Computed values

optB88-vdW predicts that PtPd2 (P-3m1) (+3% biaxial strain in the (0001) plane) has a volume of 15.8 Å³/atom.
DFT (PBEsol) gives MgHf2In (Fm-3m) a mean density of states in a window of roughly ±0.2 eV centred on EF of 0.866 states/eV per atom, a ⟨vF⟩ of 3.271 10⁵ m/s, an elastic stiffness constant C11 of 87.67 GPa, an elastic stiffness constant C12 of 102.8 GPa and an elastic stiffness constant C44 of 75.49 GPa.
DFT (PBEsol) gives ZnTiO3 (P-1) (-1% biaxial strain in the (001) plane) a volume of 13.9 Å³/atom.
DFT (PBEsol) gives ZrMoSiGe (Pmm2) (on the lattice of TiMoSiGe) a mean nearest-neighbour distance of 2.556 Å and a mean distance d_avg of the 12 nearest atoms from the Zr site of 2.843 Å.